Calculated properties

Within PBE+D3(BJ), a 2D sheet of CdI2 (cadmium iodide) (parallel-stacked bilayer with I directly above non-interfacial I) is found to have a CBM depth below vacuum of 3.89 eV.

Within r²SCAN+D3(BJ), a sheet of GeSe2 (two layers, turned 180°, Se over Se) is found to have a CBM depth below vacuum of 5.80 eV.

Within DFT (PBEsol), a 2D sheet of CdSc2Se4 (cadmium scandium selenide) (parallel-stacked bilayer, Se on top of Se) is found to have a CBM depth below vacuum of 4.32 eV.

Within DFT-LDA, a 2D sheet of PtSe2 (platinum selenide) is found to have a CBM depth below vacuum of 4.55 eV.